DD-r²SCANH with spin-orbit coupling gives LiCuO2 in C2/m a calculated band gap of 2.34 eV.
DFT (PBE) gives LaPtBr in P21/c a density of 8.24 g/cm³, an energy above competing phases of 78 meV/atom, a cohesive energy of 5.15 eV/atom and a states at Fermi level of 0.33 per eV per atom.
DFT (r2SCAN) gives Ag2RuOsO6 (silver ruthenium osmium oxide) in Imma a formation energy of -0.79 eV per atom.
hybrid DFT (HSE06) predicts that BiHf2O3F5 in Cm has a calculated least direct gap of 5.37 eV, a density of 8.38 g/cm³ and an energy above competing phases of 134 meV/atom.
DFT (PBE) predicts that Fe2NiPtN (iron nickel platinum nitride) in P4/mmm has a volume of 11.4 Å³ per atom.
hybrid DFT (HSE06) gives CsLa4Sb3SeS in R3m a volume of 35.0 Å³ per atom.
r²SCAN+rVV10 gives CsFeO2 (cesium iron oxide) in C2/c a density of 4.59 g/cm³ and a cohesive energy of 4.55 eV/atom.
r²SCAN+D4 predicts that CdBr2 in P63mc has a formation energy of -1.06 eV per atom. As measured, CdBr2 (C19, R-3m) has a formation enthalpy of -316.2 kJ/mol, or -1.092 eV/atom (298.15 K).
DFT (r2SCAN) gives SmIrBi in P-62m a formation energy of -0.71 eV per atom.
DFT (r2SCAN) gives Zr2CoH5 (zirconium cobalt hydride) in I4cm a largest atomic moment of 0.96 μB, a magnetisation of 0.21 T, a size of the spin polarisation at Fermi level of 15 % and a lead of parallel spins over the best other order of 13 meV per magnetic atom.
DFT (r2SCAN) gives TlCu2Te2 (thallium copper telluride) in I4/mmm a density of 7.79 g/cm³, an energy above competing phases of -29 meV/atom, a cohesive energy of 3.08 eV/atom and a states at Fermi level of 0.33 per eV per atom.
hybrid DFT (HSE06) predicts that Cs2MoO4 (cesium orthomolybdate) in C2/m has a formation energy of -2.11 eV per atom. Experiment gives Cs2MoO4 (rhombic, Pnma) a formation enthalpy of -1514.6 kJ/mol (298 K).